{"compound": "CuAu-I ordered GaInAs₂", "space_group": "P-4m2, #115", "system": "Hg substituting for Ga, In and Ga in alternate (001) planes (the real alloy is mostly random), charge -1, atom: In with 4 As at 2.59 to 2.64 Å, 4.2 Å from the defect", "method": "HSE06 ΔSCF on r²SCAN geometries", "remark": "such values missed their lab check, which had only other elements; one k-point can split like atoms by about 0.3 eV", "ΔBE(In 3d) vs. defect-free bulk [eV]": -0.27}